First-principles data

formula, space group, case, theory, result
molybdenum, #229, "N_i–S_Mo defect pair, 108-site supercell, 2.84 Å apart, sharing no host neighbours, N beside 5 Mo", r²SCAN, V_rel(pair) − ΣV_rel(isolated defects) 1.9 Å^3; greatest distance moved by a host atom 0.35 Å; net Bader charge of nitrogen -1.43 e; closest N-Mo contact 1.93 Å; net Bader charge of sulfur -1.00 e; closest S-Mo contact 2.42 Å
cobalt metal, #225, "C_i–C_i defect pair, 108-site supercell, 4.33 Å apart, sharing no host neighbours, each C beside 6 Co", r²SCAN, V_rel(pair) − ΣV_rel(isolated defects) 0.2 Å^3; greatest distance moved by a host atom 0.12 Å; net Bader charge of carbon -0.96 e; closest C-Co contact 1.86 Å
copper, #225, "Al_Cu–Mo_Cu defect pair, 108-site supercell, 3.54 Å apart, on lattice sites 3.57 Å apart, sharing 4 host neighbours", r²SCAN, V_rel(pair) − ΣV_rel(isolated defects) 0.0 Å^3; greatest distance moved by a host atom 0.06 Å; net Bader charge of aluminum 1.77 e; closest Al-Cu contact 2.53 Å; distance of the aluminum atom from its nominal lattice position 0.02 Å; net Bader charge of molybdenum 0.55 e
metallic rhodium, #225, "substitutional-interstitial Al-N pair (Al on the Rh site), 108-site supercell, 2.08 Å apart, sharing 4 host neighbours, N beside 5 Rh", r²SCAN, V_rel(pair) − ΣV_rel(isolated defects) -0.6 Å^3; greatest distance moved by a host atom 0.10 Å; net Bader charge of aluminum 2.11 e; closest Al-Rh contact 2.59 Å; distance of the aluminum atom from its nominal lattice position 0.16 Å; net Bader charge of nitrogen -1.12 e
nickel monosilicide, #62, "aluminum–nitrogen pair, where aluminum replaces silicon and nitrogen is displaced from the center of a vacant nickel site,, MnP type structure, 96-site supercell, 1.90 Å apart, on lattice sites 2.26 Å apart, sharing 1 host neighbour, N beside 2 Si and 1 Ni", r²SCAN, V_rel(pair) − ΣV_rel(isolated defects) -0.2 Å^3; greatest distance moved by a host atom 0.27 Å; net Bader charge of aluminum 1.98 e; closest Al-Ni contact 2.39 Å; distance of the aluminum atom from its nominal lattice position 0.39 Å; net Bader charge of nitrogen -2.17 e
ruthenium metal, #194, "Al_Ru–P_Ru defect pair, 96-site supercell, 4.25 Å apart, on lattice sites 4.27 Å apart, sharing 3 host neighbours", r²SCAN, V_rel(pair) − ΣV_rel(isolated defects) 0.2 Å^3; greatest distance moved by a host atom 0.05 Å; net Bader charge of aluminum 1.99 e; closest Al-Ru contact 2.67 Å; distance of the aluminum atom from its nominal lattice position 0.00 Å; net Bader charge of phosphorus -0.36 e